* α-AlF3(01-12), 5c site, reaction Al* + 3 F* + 3 H(Me2amd)(g) → Al vacancy + Al(Me2amd)3(g) + 3 HF(g) (Me2amd = N,N'-dimethylacetamidinate) at a top Al atom (originally bonded to 5 F), in-plane supercell area: 1.92 nm2: r²SCAN+rVV10 (remark: this method missed its lab check on which materials etch) energy of the overall reaction per atom removed 6.63 eV
* bulk LaF3 in P-3c1, etch reaction LaF3(s) + 3 H(Me2amd)(g) → La(Me2amd)3(g) + 3 HF(g) (Me2amd = N,N'-dimethylacetamidinate): HSE06-D3(BJ)//r²SCAN+rVV10 (remark: only r2SCAN+rVV10 has a lab check's verdict) energy of the overall reaction per atom removed 5.92 eV
* β-phase ZrF4(-111), reaction Zr* + 4 F* + 2 CH4(g) → Zr vacancy + ZrF2(CH3)2(g) + 2 HF(g) at a top Zr atom (originally bonded to 6 F), in-plane supercell area: 1.80 nm2: RPBE//r²SCAN+rVV10 (remark: r2SCAN+rVV10 missed its lab check on which materials etch) energy of the overall reaction per atom removed 5.27 eV
* (01-12) GaF3 at the fivefold site, reaction Ga* + 3 F* + Si(CH3)3(OCH3)(g) → Ga vacancy + GaF2(OCH3)(g) + SiF(CH3)3(g) at a top Ga atom (originally bonded to 5 F), in-plane supercell area: 2.01 nm2: ωB97M-V//r²SCAN+rVV10 (remark: r2SCAN+rVV10 missed its lab check on which materials etch) energy of the overall reaction per atom removed 4.24 eV
* Cl-terminated m-HfO2(-111) (9.2 Cl nm⁻²), reaction Hf* + 4 Cl* + 2 pyridine(g) → Hf vacancy + HfCl4(py)2(g) (py = pyridine) at a top Hf atom (originally bonded to 4 O and 3 Cl), in-plane supercell area: 1.31 nm2: RPBE//r²SCAN+rVV10 (remark: not checked against measurements; includes the strain of a crowded layer; may include a rearrangement of the surface) energy of the overall reaction per atom removed -3.30 eV
* β-phase ZrF4(100), reaction Zr* + 4 F* + 2 CH3OH(g) → Zr vacancy + ZrF2(OCH3)2(g) + 2 HF(g) at a top Zr atom (originally bonded to 6 F), in-plane supercell area: 1.54 nm2: RPBE//r²SCAN+rVV10 (remark: r2SCAN+rVV10 missed its lab check on which materials etch) energy of the overall reaction per atom removed 1.57 eV
* periodic bulk crystal of MgCl2 in R-3m, etch reaction MgCl2(s) + TMEDA(g) → MgCl2(TMEDA)(g) (TMEDA = tetramethylethylenediamine): r²SCAN+rVV10 energy of the overall reaction per atom removed 0.30 eV
* fluorinated α-Al2O3(0001), with 10.2 F per nm², reaction Al* + 3 F* + C2H6(g) → Al vacancy + AlF2(C2H5)(g) + HF(g) at a top Al atom (originally bonded to 3 F and 3 O), in a rebuilt form of the surface, 1.37 nm² cell: r²SCAN+rVV10 (remark: this method missed its lab check on which materials etch; the starting site has a lower form; the surface has many rebuilt forms, and lower ones may exist) energy of the overall reaction per atom removed 6.60 eV
* ZrO2(-111) (monoclinic, fluorinated surface, 18.0 F/nm²), reaction Zr* + 4 F* + 3 CH3OH(g) → Zr vacancy + ZrF(OCH3)3(g) + 3 HF(g) at a top Zr atom (originally bonded to already come out onto the surface, 6.4 Å from its site, and has 6 F), with surface reconstruction, 1.33 nm² surface cell: rev-vdW-DF2//r²SCAN+rVV10 (remark: r2SCAN+rVV10 missed its lab check on which materials etch; the surface has many rebuilt forms, and lower ones may exist; the surface is metastable, as it has a lower form) energy of the overall reaction per atom removed 3.27 eV
* amorphous AlOF, reaction Al* + 3 F* + Sn(acac)2(g) → Al vacancy + AlF2(acac)(g) + SnF(acac)(g) at a top Al atom (originally bonded to 4 F and 2 O), in a rebuilt form of the surface, 1.39 nm² cell: r²SCAN+rVV10 (remark: this method missed its lab check on which materials etch; one site of one small amorphous model) energy of the overall reaction per atom removed 4.16 eV
* HfF4(100) with one added HfF4 unit, reaction Hf* + 4 F* + C2H6(g) → HfF3(C2H5)(g) + HF(g) at the added Hf atom (originally bonded to 6 F), in-plane supercell area: 1.52 nm2: HSE06-D3(BJ)//r²SCAN+rVV10 (remark: r2SCAN+rVV10 missed its lab check on which materials etch) energy of the overall reaction per atom removed 3.92 eV
* fluorinated β-Ga2O3(010) with 11.6 F/nm², reaction Ga* + 3 F* + 2 SiI4(g) → Ga vacancy + GaFI2(g) + 2 SiFI3(g) at a top Ga atom (originally bonded to 3 F and 2 O), in-plane supercell area: 1.37 nm2: r²SCAN+rVV10 (remark: this method missed its lab check on which materials etch; the surface is metastable, as it has a lower form) energy of the overall reaction per atom removed 2.62 eV
* bulk NiCl2 in R-3m, etch reaction NiCl2(s) + 2 PMe3(g) → NiCl2(PMe3)2(g): RPBE//r²SCAN+rVV10 (remark: only r2SCAN+rVV10 has a lab check's verdict; another spin state is close in energy) energy of the overall reaction per atom removed -1.53 eV
* periodic bulk crystal of ZnF2 in P42/mnm, etch reaction ZnF2(s) + 2 HNMe2(g) → Zn(NMe2)2(g) + 2 HF(g): HSE06-D3(BJ)//r²SCAN+rVV10 (remark: only r2SCAN+rVV10 has a lab check's verdict) energy of the overall reaction per atom removed 3.76 eV
* periodic bulk crystal of ZnO in P63mc, etch reaction ZnO(s) + 2 Htfac(g) → Zn(tfac)2(g) + H2O(g) (tfac = trifluoroacetylacetonate): rev-vdW-DF2//r²SCAN+rVV10 (remark: only r2SCAN+rVV10 has a lab check's verdict) energy of the overall reaction per atom removed 0.24 eV
* δ-ZnCl2(100) surface, reaction Zn* + 2 Cl* + NMe3(g) → Zn vacancy + ZnCl2(NMe3)(g) at a top Zn atom (originally bonded to 4 Cl), in-plane supercell area: 1.82 nm2: HSE06-D3(BJ)//r²SCAN+rVV10 (remark: not checked against measurements) energy of the overall reaction per atom removed 1.54 eV
* (01-12) facet of InF3, reaction In* + 3 F* + 2 HCl(g) → In vacancy + InFCl2(g) + 2 HF(g) at a top In atom (originally bonded to 6 F), in-plane supercell area: 1.17 nm2: r²SCAN+rVV10 (remark: this method missed its lab check on which materials etch) energy of the overall reaction per atom removed 3.82 eV
* (010) facet of YF3, reaction Y* + 3 F* + 3 Hhfac(g) → Y vacancy + Y(hfac)3(g) + 3 HF(g) at a top Y atom (originally bonded to 8 F), in-plane supercell area: 1.66 nm2: r²SCAN+rVV10 (remark: this method missed its lab check on which materials etch) energy of the overall reaction per atom removed 4.73 eV
* periodic bulk crystal of CoCl2 in R-3m, etch reaction CoCl2(s) + H2(g) → CoHCl(g) + HCl(g): rev-vdW-DF2//r²SCAN+rVV10 (remark: only r2SCAN+rVV10 has a lab check's verdict; a structure isn't fully relaxed) energy of the overall reaction per atom removed 3.59 eV